Task: estimate the rev-vdW-DF2 result for Ta(CH3OH)(CH3O)2(NH2) adsorbed on N-terminated ε-TaN(10-11).
Answer: minimum bond length from adsorbed-species tantalum to surface nitrogen 2.16 Å, nearest-neighbour distance from adsorbate Ta to surface Ta 2.75 Å, minimum bond length from adsorbed-species oxygen to surface tantalum 2.12 Å, minimum bond length from adsorbed-species nitrogen to surface tantalum 2.28 Å, longest tantalum-oxygen bond length in the adsorbate 2.16 Å and longest carbon-oxygen bond length in the adsorbate 1.45 Å